First-principles data

The point defect Sn_Zn in wurtzite ZnO (charge +1, spin 1/2, about C3v symmetry, nucleus: O with 4 Zn at 1.96 to 1.99 Å, 3.79 Å from the atom with the most spin, mean of 9 alike) was studied in r2SCAN on HSE06 geometries (remark: probably depends on the cell's size; in a test radical the isotropic part was over 25% off the all-electron value), where its Fermi contact hyperfine coupling a_iso of ¹⁷O equals -17.8 MHz and its ¹⁷O anisotropic HFCC A_aniso (A∥ = A_iso + 2A_aniso) equals -0.78 MHz.